DFT results

According to r²SCAN, the (0 1 0) surface plane of Co3CuNb2 (space group #40) (12.3 Å film) has a net moment of 0.94 μB per atom.
According to optPBE-vdW, the (1 1 0) surface plane of CuFeO (space group #129) (8.0 Å film) (remark: not the ground state) has a net moment of 1.16 μB per atom.
According to r²SCAN, the (1 1 0) surface plane of CoNi2Zn (space group #123) (7.1 Å film) has a net moment of 0.73 μB per atom.
According to HISS, the (1 1 0) surface plane of Cu4MnSc5 (space group #123) (9.0 Å film) has a net moment of 0.24 μB per atom.
At the GGA-PBEsol level, La2FePdO6 (space group R-3) (remark: not the ground state) shows a net moment of 0.34 μB per atom.
At the HSE06+D3(BJ) level, a sheet of PtSe3TeV (space group #6) (2 layers) shows a net moment of 0.17 μB per atom.
According to r²SCAN, the (1 0 0) surface plane of GeMnSr (space group #129) (6.0 Å film) has a net moment of 0.91 μB per atom.
At the PBEsol+SOC level, MnPtSe4 (space group #12) (remark: not the ground state) shows a net moment of 0.49 μB per atom.